Compound  System  Method  Remark  Initial-state Ga 1s binding-energy shift (relative to its element's mean in the defect-free film) [eV]  Initial-state Ga 1s binding-energy shift (relative to the same atom without the defect) [eV]
a-In–Ga–Zn–O with cation ratio In:Ga:Zn = 2:3:1  Ga atom (bonded to 5 O; 3.68 Å from the defect) at an O vacancy holding one H (charge +1; as H on metal; the missing O was bonded to 1 In, 2 Ga and 1 Zn; nearest metals Ga at 2.0 Å, Zn at 2.1 Å, In at 2.3 Å, Ga at 2.4 Å and Ga at 3.4 Å)  DFT (r2SCAN)  not checked against measurements; a learned potential made the glass; includes a lasting rearrangement of the glass; without the cell's charged background, about 0.2 eV higher per unit of positive charge; with the core hole its sign may differ  -0.14  0.17
amorphous Ga-Zn-O with Ga:Zn = 5:1  Ga atom (bonded to 5 O; 2.68 Å from the defect) at interstitial H (charge -1; as a hydroxyl; nearest metals Ga at 2.5 Å, Zn at 2.6 Å, Ga at 2.7 Å, Zn at 2.8 Å and Ga at 3.0 Å)  DFT (r2SCAN)  not checked against measurements; a learned potential made the glass; metals trap two of the electrons; without the cell's charged background, about 0.2 eV higher per unit of positive charge; with the core hole its sign may differ  -0.14  0.13
Ga2O3 in the amorphous state  Ga atom (bonded to 4 O; to 5 O without the defect; 2.46 Å from the defect) at an O vacancy (charge +2; the missing O was bonded to 3 Ga; nearest metals Ga at 1.8 Å, Ga at 2.5 Å, Ga at 2.5 Å, Ga at 2.5 Å and Ga at 3.1 Å)  DFT (r2SCAN)  not checked against measurements; a learned potential made the glass; includes a lasting rearrangement of the glass; without the cell's charged background, about 0.2 eV higher per unit of positive charge; with the core hole its sign may differ  0.30  0.53
amorphous In-Ga-O with In:Ga = 1:2  Ga atom (bonded to 4 O; 3.97 Å from the defect) at an O vacancy holding one H (charge +1; as H on metal; the missing O was bonded to 1 In and 2 Ga; nearest metals Ga at 1.9 Å, In at 2.2 Å, Ga at 2.3 Å, Ga at 3.1 Å and Ga at 3.7 Å)  DFT (r2SCAN)  not checked against measurements; a learned potential made the glass; without the cell's charged background, about 0.2 eV higher per unit of positive charge; with the core hole its sign may differ  0.40  -0.07
amorphous In-Ga oxide (In:Ga = 2:1)  Ga atom (bonded to 5 O; 2.36 Å from the defect) at an O vacancy with one H 4.1 Å away (charge -1; as H on metal; the missing O was bonded to 1 In and 2 Ga; the metals nearest to the vacant site are In at 1.6 Å, In at 1.6 Å, In at 2.9 Å, In at 3.2 Å and Ga at 3.5 Å)  DFT (r2SCAN)  not checked against measurements; a learned potential made the glass; metals trap two of the electrons, and in HSE06 such forms are almost never as stable as charge +1; without the cell's charged background, about 0.2 eV higher per unit of positive charge; with the core hole its sign may differ  -0.51  -0.49
a-In–Ga–Zn–O with cation ratio In:Ga:Zn = 1:2:1  Ga atom (bonded to 5 O; 3.85 Å from the defect) at interstitial H (charge -1; as H on metal; nearest metals Ga at 1.6 Å, Zn at 2.1 Å, In at 2.8 Å, Zn at 3.0 Å and Zn at 3.2 Å)  DFT (r2SCAN)  not checked against measurements; a learned potential made the glass; usually not the lowest form at this charge; without the cell's charged background, about 0.2 eV higher per unit of positive charge; with the core hole its sign may differ  -0.02  -0.12